crystal & symmetry & case & theory & remark & result \\
\hline
MgGeP2O8 & C2/m & +2% strain along the [001] axis, no transverse cell relaxation & r2SCAN & - & wavenumber of the lowest-lying optical phonon at the Brillouin zone centre (negative if imaginary) 138.3 cm-1; mean electronic dielectric constant ε∞ 2.887; direction-averaged n(0) 1.699 \\
BaMg2S3 & Immm & - & PBEsol & - & static εr 15.1 \\
YRu2GeP & I4mm & - & HSE12s & - & computed band gap 0.00 eV \\
Cs2CaCd2Se4 & C2/m & - & r2SCAN & - & formation energy -1.38 eV/atom \\
chalcopyrite CdSnAs2 & I-42d & +1.6% biaxial strain in the (110) plane & r2SCAN & - & strain energy 4.604 meV/atom; average in-plane stress (tensile positive) 1.599 GPa \\
TiGeSi & Cmmm & on the lattice of WGeSi & PBEsol & - & electrical resistivity at 300 K 25.8 μΩ-cm \\
Cs4HFBr2 & P2/m & - & PBEsol & - & Debye temperature from elastic constants 126.7 K \\
BaAgCu & P-6m2 & - & vdW-DF2 & - & computed band gap 0.00 eV \\
Ni3SnN & Pm-3m & -3% biaxial strain in the (111) plane & HSE06 & - & computed band gap 0.00 eV \\
Y2AuAg & Amm2 & - & SOGGA & - & formation energy -0.58 eV/atom \\
Ge5C & Imm2 & - & optB88-vdW & doubtful: it includes the strain energy of another functional's geometry & formation energy 0.31 eV/atom \\
Na2SrGeI6 & R3 & keeping the Na2SrSnI6 lattice & r2SCAN & - & static εr 17.9 \\
Ag2GaAlSe4 & I-4 & - & PBEsol & - & elastic constant C13 53.03 GPa; elastic constant C33 71.82 GPa; elastic constant C44 22.73 GPa; Poisson's ratio νH in the Hill approximation 0.364; speed of sound (longitudinal, polycrystalline) 3.981 km s⁻¹; S-wave velocity of the polycrystalline material 1.839 km s⁻¹ \\
WTiNb2C4 & Pmm2 & - & SevenNet-0 (machine-learned potential) & - & wavenumber of the lowest-lying optical phonon at the Brillouin zone centre (negative if imaginary) 79.14 cm-1 \\
MgPd3Ni2 & P-3m1 & - & HSEsol & - & volume 13.7 Å³/atom \\
Y2VSbO8 & I-4m2 & - & HLE16 & doubtful & CBM effective mass 1.66 m0 \\